InAgSSe [R-3m] by PBEsol → elastic stiffness coefficient c44 10.81 GPa, Voigt-Reuss-Hill Poisson ratio ν_VRH 0.350, longitudinal sound velocity v_l (polycrystalline) 2.734 km/s, speed of sound (shear waves, polycrystal) 1.315 km/s, Debye temperature Θ_D from the average sound velocity 156.2 K
YScCSe [P-6m2] by PET-OMAD-S (machine-learned potential) → elastic stiffness coefficient c44 83.39 GPa, Voigt-Reuss-Hill Poisson ratio ν_VRH 0.210, longitudinal sound velocity v_l (polycrystalline) 6.264 km/s, speed of sound (shear waves, polycrystal) 3.796 km/s, Debye temperature Θ_D from the average sound velocity 479.0 K
Cd4CsP3 [P4/mmm] by PET-OMat-S (machine-learned potential) → elastic stiffness coefficient c44 7.12 GPa, Voigt-Reuss-Hill Poisson ratio ν_VRH 0.272, longitudinal sound velocity v_l (polycrystalline) 2.985 km/s, speed of sound (shear waves, polycrystal) 1.672 km/s, Debye temperature Θ_D from the average sound velocity 184.5 K
TaSi2C3 [P3m1] by MACE-MPA-0 (machine-learned potential) → elastic stiffness coefficient c44 69.11 GPa, Voigt-Reuss-Hill Poisson ratio ν_VRH 0.297, longitudinal sound velocity v_l (polycrystalline) 6.968 km/s, speed of sound (shear waves, polycrystal) 3.744 km/s, Debye temperature Θ_D from the average sound velocity 546.3 K